DFT results

Q: What does vdW-DF-cx give for Mo2CClF (P3m1)?
A: The cell volume per atom is 14.4 Å^3/atom.

Task: estimate the r2SCAN+rVV10 result for cesium indium antimonide (Cs$_3$In$_4$Sb$_4$) (I4/mmm, #139).
Answer: cell volume per atom 38.2 Å^3/atom